Ga6P2As3Sb (P-4m2), on the lattice of In6P2As3Sb | DFT (r2SCAN) | lowest ω_opt(Γ) (< 0 if imaginary): 45.62 1/cm
monoclinic TeSe₃O₁₂ (P2, #3) | DFT (r2SCAN) (remark: without LO-TO splitting) | top zone-centre optical mode: 780 1/cm
Sc3N2S (Immm) | hybrid DFT (HSE06) | calculated E_gap: 0.00 eV
rhombohedral Sc₃Bi₂ (R3̄m, #166) | DFT (PBEsol) | average DOS within approximately ±0.2 eV of the Fermi level: 1.075 states/eV per atom | polycrystalline shear modulus in the Voigt-Reuss-Hill approximation: 25.51 GPa | aggregate Young's modulus Y (VRH): 66.04 GPa | elastic modulus C11: 80.63 GPa | elastic modulus C12: 39.56 GPa | elastic modulus C13: 35.70 GPa
Ti3AlN2 (P63/mmc) | SevenNet-l3i5 (machine-learned potential) | bulk modulus: 194 GPa
orthorhombic Zn₂HfO₄ (Imma, #74) | DFT (PBEsol) | static k value: 18.0
tetragonal Sn₃GeO₈ (P4̄m2, #115), under an applied pressure of 5 GPa | DFT (PBEsol) | atomic volume: 12.6 Å³/atom
trigonal Sc₂Zr₃N₄ (P3̄m1, #164) | BEEF-vdW (remark: doubtful) | average DOS within approximately ±0.2 eV of the Fermi level: 0.385 states/eV per atom
monoclinic MgTa₂O₆ (C2/m, #12) | DFT (r2SCAN) | average distance from the Mg site to its 6 nearest neighbors: 2.220 Å
orthorhombic LaTaO₄ (Cmc2₁, #36), uniaxially strained by +1% along [010] | CAM-B3LYP | calculated minimum direct band gap: 8.189 eV
tetragonal CrMn₂Pt (P4/mmm, #123) | hybrid DFT (HSE06) (remark: doubtful: it includes the strain energy of another functional's geometry) | ΔE_f: -0.20 eV/atom
orthorhombic Y₂ScInN₄ (Cmmm, #65), under an applied pressure of 4 GPa | DD-RSH-CAM | calculated E_gap: 2.06 eV
chalcopyrite GaAlP₂ | DFT (r2SCAN) | atomic volume: 20.4 Å³/atom
NaLiSn2Cl6 (R3) | DFT-LDA | average electron effective mass: 1.17 mₑ
tetragonal Hf₄SiP (I422, #97) | DFT (r2SCAN) | atomic volume: 18.0 Å³/atom
trigonal SrCa₂S₃ (P3̄m1, #164) | PBEsol+SOC | average electron effective mass: 0.42 mₑ